Computed values

* amorphous In$_3$GaZn$_2$O$_8$ capped with amorphous HfO$_2$, Zn atom (bonded to 3 O at 1.84 to 2.07 Å and 1 N at 1.92 Å; bonded to the added N; 1.9 Å into the amorphous In3GaZn2O8 from the interface) at N on O's site with added H (charge +3; spin moment 1 μB; 1.8 Å into the amorphous In3GaZn2O8 from the interface) in a stack: HSE06 ΔSCF (remark: atoms' shifts narrowly missed their lab check; one small model of the interface; the mean of any spin-split line; includes a wider rearrangement of the stack; atoms move off their sites; a lower structure may be missing) Zn 2p core-level shift relative to the same atom in the defect-free structure 0.48 eV
* amorphous InGaZnO$_4$ with a low mass density of 5.53 g cm⁻³, Zn atom (neighbours O at 1.89, 2.16, 2.19 and 2.29 Å; H at 1.63 Å; nearest metal In at 2.92 Å; 1.63 Å from the defect) at interstitial H (charge -1; as H on metal; nearest metals Zn at 1.6 Å, In at 2.0 Å, Zn at 3.2 Å, Zn at 3.3 Å and In at 3.7 Å): LAK ΔSCF on r2SCAN geometries (remark: not checked against measurements; a learned potential made the glass; usually not the lowest form at this charge; without the cell's charged background, about 0.2 eV higher per unit of positive charge) zinc 2p core-level binding energy minus its mean value in the film without defects -0.07 eV
* B4 zinc oxide, Ta replacing Zn, charge +3, atom: Zn with 3 O at 1.90 Å, 5.4 Å from the defect: r2SCAN ΔSCF (remark: such values missed their lab check, which had only other elements) E$_B$(Zn 2p) − E$_B$(Zn 2p, perfect crystal) 1.66 eV, initial-state component of the zinc 2p XPS chemical shift, referenced to the defect-free host 1.83 eV, ΔE$_B$(Zn 2p) due to final-state effects (vs. the pristine host) -0.17 eV
* amorphous 1:1:2 indium-gallium-zinc oxide, Zn atom (neighbours O at 1.91, 1.92 and 2.00 Å; H at 1.69 Å; nearest metal In at 3.02 Å; 1.69 Å from the defect) at an O vacancy holding two H (charge 0; as two H on metals; the missing O was bonded to 3 In and 1 Zn; nearest metals In at 2.1 Å, Zn at 2.3 Å, In at 2.5 Å, In at 2.6 Å and Zn at 3.4 Å): LAK ΔSCF on r2SCAN geometries (remark: not checked against measurements; a learned potential made the glass; includes a lasting rearrangement of the glass) zinc 2p core-level binding energy minus its mean value in the film without defects 0.44 eV
* amorphous indium zinc oxide with an atomic In:Zn ratio of 2:1, Zn atom (neighbours O at 1.99, 2.02 and 2.04 Å; H at 1.62 Å; nearest metal In at 2.90 Å; 1.62 Å from the defect) at an O vacancy holding one H (charge +1; as H on metal; the missing O was bonded to 3 In and 1 Zn; nearest metals Zn at 1.8 Å, In at 2.1 Å, In at 2.3 Å, In at 2.6 Å and In at 3.4 Å): r2SCAN ΔSCF (remark: not checked against measurements; a learned potential made the glass; without the cell's charged background, about 0.2 eV higher per unit of positive charge) zinc 2p core-level binding energy minus its mean value in the film without defects 0.33 eV
* amorphous In-Ga-Zn oxide (In:Ga:Zn = 2:2:1), Zn atom (neighbours O at 1.88, 1.93, 1.95 and 2.12 Å; nearest metal Zn at 2.90 Å), defect-free, quenched sample 2: HSE06 ΔSCF on r2SCAN geometries (remark: not checked against measurements; a learned potential made the glass) zinc 2p core-level binding energy minus its mean value in the film without defects -0.28 eV
* amorphous 1:1:4 indium-gallium-zinc oxide, Zn atom (neighbours O at 1.90, 1.92, 1.99 and 2.13 Å; nearest metal Zn at 2.83 Å; 2.36 Å from the defect) at interstitial H (charge +1; as a hydroxyl; nearest metals Zn at 2.3 Å, Zn at 2.4 Å, Zn at 2.4 Å, Zn at 2.6 Å and Zn at 2.7 Å): HSE06 ΔSCF on r2SCAN geometries (remark: not checked against measurements; a learned potential made the glass; includes a lasting rearrangement of the glass; without the cell's charged background, about 0.2 eV higher per unit of positive charge) zinc 2p core-level binding energy minus its mean value in the film without defects -0.20 eV
* amorphous indium zinc oxide with an atomic In:Zn ratio of 1:2, Zn atom (neighbours O at 1.90, 1.91 and 1.92 Å; nearest metal Zn at 2.92 Å), quenched sample no. 2, free of defects: HSE06 ΔSCF on r2SCAN geometries (remark: not checked against measurements; a learned potential made the glass) zinc 2p core-level binding energy minus its mean value in the film without defects 0.69 eV